When Al3 As6 Ga2 In1 [P1, triclinic] is calculated with PET-OMat-S (machine-learned potential), the volume is 24.5 Å^3/atom.

We ran DFT (r2SCAN) on N substituting for S (site 3 of 4) in Zn3Al2S6 [R3] (1 in 18) and found that its net spin magnetization integrated over the cell is 1.001 μ_B and its largest atomic spin magnetic moment is 0.605 μ_B.

When Ga2Al4As2PSb3 [Pm] is calculated with hybrid DFT (HSE06) (remark: doubtful: it includes the strain energy of another functional's geometry), the excess enthalpy over a mechanical mixture of Pm Ga2Al4As3Sb3 and Pm Ga2Al4P3Sb3 is 1.042 meV per atom.

When the (11-20) Al4 As1 P3 surface [R3m, rhombohedral] (9.8 Å slab) is calculated with hybrid DFT (HSE06), the ionisation energy is 6.04 eV.

When As1 Nb2 P1 [Pc, monoclinic] is calculated with DFT (PBE), the E_f is -0.85 eV/atom.

When As2 B3 Sb1 [P3m1, trigonal] is calculated with WC, the calculated Eg is 0.71 eV.

We ran DFT (PBE) on neutral antisite Se on the S sublattice (Se_S) (6-fold site) in a sheet of S3 Sc4 Se3 (20 atoms/cell) and found that its thickness excluding van der Waals radii is 6.362 Å, its mean outward NN displacement Δr around the defect is 0.046 Å and its largest displacement magnitude among host-lattice atoms is 0.067 Å.

Measurements on Al0.25Ga0.75N (alloy, amorphous) find an optical gap of 4.1 eV (film, from transmission cutoff near 300 nm, UV-visible transmission). When the (11-20) Al1 Ga3 N4 surface [P3m1, trigonal] (7.9 Å slab) is calculated with HSE06@PBE, the calculated Eg is 3.20 eV.

We ran DFT (PBEsol) on the (11-20) Al1 As2 Ga1 surface [P3m1, trigonal] (4.0 Å slab) and found that its electron affinity is 3.65 eV.

When Cd4 S1 Se4 Zn1 [Cm, monoclinic] is calculated with PET-OMAD-S (machine-learned potential), the volume is 26.1 Å^3/atom.

When the (100) Co1 Ge2 Pt1 surface [Pmn2_1, orthorhombic] (5.4 Å slab) is calculated with r2SCAN+rVV10 (remark: doubtful: it includes the strain energy of another functional's geometry), the surface energy per unit area is 1.84 J/m².

When Si2Ge [Pm] is calculated with GFN1-xTB (tight binding), the density of states within about 0.4 eV of the Fermi energy is 0.440 states/eV per atom.

We ran SevenNet-l3i5 (machine-learned potential) on a neutral vacant Ta site (Va_Ta) in Si4 Ta1 Ti1 [F222, orthorhombic] (36-atom supercell, elemental reference states) and found that its formation energy E_f is 3.02 eV.

When the (110) Ge1 Ni1 Pt1 Si1 surface [P4mm, tetragonal] (7.0 Å slab) is calculated with DFT-LDA, the vacuum work function is 4.92 eV.

We ran PBEsol+D3(BJ) on a neutral vacant F site (Va_F) in rutile MgF2 [P4_2/mnm, tetragonal] (24 atoms/cell) (remark: doubtful) and found that its net spin magnetization integrated over the cell is 1 μ_B and its largest atomic spin magnetic moment is 0.038 μ_B.

When a two-dimensional structure of Mo1 Se4 W1 [Pmma, orthorhombic] (1 ML) is calculated with HSEsol, the electron affinity is 3.58 eV.

We ran DFT (PBEsol) on the (100) N5 Nb2 Ta2 Ti1 surface [C2/m, monoclinic] (3.5 Å slab) and found that its vacuum work function is 3.48 eV.

We ran PET-MAD-S 1.6 (machine-learned potential) on the (010) Mo1 W1 surface [Cmmm, orthorhombic] (4.5 Å slab) and found that its surface energy per unit area is 3.13 J/m².

We ran PBE+D3(BJ) on a two-dimensional structure of S1 Se1 Sn1 [P2/m, monoclinic] (1 ML) and found that its mean nearest-neighbour distance is 2.635 Å, its thickness excluding van der Waals radii is 3.263 Å, its lattice parameter a is 3.748 Å and its b is 6.474 Å.

When a substitutional W impurity at the Nb site (W_Nb) in 211 MAX phase Nb2AlC (sublattice concentration 1/16) is calculated with rev-vdW-DF2, the density of states within about 0.4 eV of the Fermi energy is 0.370 states/eV per atom.

We ran DFT (r2SCAN) on the (11-20) Al3 As1 P2 surface [P3m1, trigonal] (9.9 Å slab) and found that its electron affinity is 4.58 eV.

When a substitutional Al impurity at the Si site (Al_Si) (site 2 of 2) in O2 Si1 [P2_1, monoclinic] (sublattice concentration 1/12) is calculated with DFT (PBEsol), the energy of substitution is 2.56 eV.

We ran DFT (PBEsol) on Ti substituting for Ta in KTaO3 [Pm-3m] (1 in 8) (remark: doubtful) and found that its net spin magnetization integrated over the cell is 0.005 μ_B and its largest atomic spin magnetic moment is 0.000 μ_B.

When a two-dimensional structure of Mo1 S4 V1 [Pmma, orthorhombic] (1 ML) is calculated with DFT-LDA, the E_f is -1.04 eV/atom.